DFT results

According to DFT (r2SCAN), Ir<sub>3</sub>Rh<sub>3</sub>Ti<sub>2</sub> [Pmmm, No. 47] has an average atomic basin volume of titanium from Bader analysis of 8.6 Å^3, an average atomic basin volume of rhodium from Bader analysis of 14.9 Å^3 and an average atomic basin volume of iridium from Bader analysis of 17.0 Å^3.
According to r2SCAN+rVV10, Br6 Ce1 Cs1 Hg1 [P312] has an average atomic basin volume of cesium from Bader analysis of 40.4 Å^3, an average atomic basin volume of cerium from Bader analysis of 21.1 Å^3, an average atomic basin volume of mercury from Bader analysis of 21.3 Å^3 and an average atomic basin volume of bromine from Bader analysis of 42.1 Å^3.
At the DFT (r2SCAN) level, ZrPbBa<sub>2</sub>O<sub>6</sub> [Fm-3m, No. 225] shows an average atomic basin volume of barium from Bader analysis of 23.1 Å^3, an average atomic basin volume of lead from Bader analysis of 12.9 Å^3, an average atomic basin volume of zirconium from Bader analysis of 9.8 Å^3 and an average atomic basin volume of oxygen from Bader analysis of 14.0 Å^3.
At the r2SCAN+rVV10 level, KRbGeSeS<sub>2</sub> [C2/m, No. 12] shows an average atomic basin volume of rubidium from Bader analysis of 29.0 Å^3, an average atomic basin volume of potassium from Bader analysis of 21.9 Å^3, an average atomic basin volume of germanium from Bader analysis of 14.0 Å^3, an average atomic basin volume of selenium from Bader analysis of 42.3 Å^3 and an average atomic basin volume of sulfur from Bader analysis of 35.3 Å^3.
At the DFT (r2SCAN) level, Ga<sub>5</sub>PdCa [P4/mmm, No. 123] shows an average atomic basin volume of calcium from Bader analysis of 12.6 Å^3, an average atomic basin volume of palladium from Bader analysis of 20.1 Å^3 and an average atomic basin volume of gallium from Bader analysis of 19.4 Å^3.
At the r2SCAN+rVV10 level, SnHgAg<sub>2</sub>S<sub>4</sub> [Pmn2<sub>1</sub>, No. 31] shows an average atomic basin volume of silver from Bader analysis of 22.3 Å^3, an average atomic basin volume of mercury from Bader analysis of 24.8 Å^3, an average atomic basin volume of tin from Bader analysis of 18.7 Å^3 and an average atomic basin volume of sulfur from Bader analysis of 26.6 Å^3.
According to r2SCAN+U+rVV10, YbCoO<sub>2</sub>H<sub>2</sub>Cl<sub>2</sub> [Pm, No. 6] has an average atomic basin volume of ytterbium from Bader analysis of 14.2 Å^3, an average atomic basin volume of cobalt from Bader analysis of 12.9 Å^3, an average atomic basin volume of oxygen from Bader analysis of 15.1 Å^3, an average atomic basin volume of hydrogen from Bader analysis of 2.3 Å^3 and an average atomic basin volume of chlorine from Bader analysis of 26.9 Å^3.
According to DFT (r2SCAN), ZnRh<sub>4</sub>Y<sub>3</sub> [P4/mmm, No. 123] has an average atomic basin volume of yttrium from Bader analysis of 14.1 Å^3, an average atomic basin volume of rhodium from Bader analysis of 22.6 Å^3 and an average atomic basin volume of zinc from Bader analysis of 12.8 Å^3.
At the DFT (r2SCAN) level, MnLiTeO<sub>6</sub> [P312, No. 149] shows an average atomic basin volume of lithium from Bader analysis of 3.4 Å^3, an average atomic basin volume of manganese from Bader analysis of 6.5 Å^3, an average atomic basin volume of tellurium from Bader analysis of 8.6 Å^3 and an average atomic basin volume of oxygen from Bader analysis of 13.2 Å^3.
At the DFT (r2SCAN) level, Sn<sub>2</sub>FeLa [P-1, No. 2] shows an average atomic basin volume of lanthanum from Bader analysis of 24.7 Å^3, an average atomic basin volume of iron from Bader analysis of 16.6 Å^3 and an average atomic basin volume of tin from Bader analysis of 29.4 Å^3.
At the DFT (r2SCAN) level, InPt<sub>6</sub>Pd<sub>2</sub> [C2/m, No. 12] shows an average atomic basin volume of palladium from Bader analysis of 14.8 Å^3, an average atomic basin volume of platinum from Bader analysis of 16.2 Å^3 and an average atomic basin volume of indium from Bader analysis of 13.1 Å^3.
According to r2SCAN+rVV10, Sn<sub>2</sub>LaCsBr<sub>8</sub> [P-1, No. 2] has an average atomic basin volume of cesium from Bader analysis of 39.4 Å^3, an average atomic basin volume of lanthanum from Bader analysis of 22.0 Å^3, an average atomic basin volume of tin from Bader analysis of 27.6 Å^3 and an average atomic basin volume of bromine from Bader analysis of 39.9 Å^3.
According to DFT (r2SCAN), Pd<sub>6</sub>TaY [P4/mmm, No. 123] has an average atomic basin volume of yttrium from Bader analysis of 13.1 Å^3, an average atomic basin volume of tantalum from Bader analysis of 13.1 Å^3 and an average atomic basin volume of palladium from Bader analysis of 17.1 Å^3.
According to DFT (r2SCAN), LaNiRhB2C [I-4m2, #119] has an average atomic basin volume of lanthanum from Bader analysis of 18.4 Å^3, an average atomic basin volume of nickel from Bader analysis of 12.2 Å^3, an average atomic basin volume of rhodium from Bader analysis of 16.6 Å^3, an average atomic basin volume of boron from Bader analysis of 6.2 Å^3 and an average atomic basin volume of carbon from Bader analysis of 14.2 Å^3.
According to DFT (r2SCAN), SnZn<sub>7</sub>La<sub>2</sub> [P-4m2, No. 115] has an average atomic basin volume of lanthanum from Bader analysis of 23.4 Å^3, an average atomic basin volume of zinc from Bader analysis of 18.4 Å^3 and an average atomic basin volume of tin from Bader analysis of 25.9 Å^3.
According to DFT (r2SCAN), Pd3Cd2In [Cmmm] has an average atomic basin volume of palladium from Bader analysis of 18.2 Å^3, an average atomic basin volume of cadmium from Bader analysis of 16.0 Å^3 and an average atomic basin volume of indium from Bader analysis of 15.9 Å^3.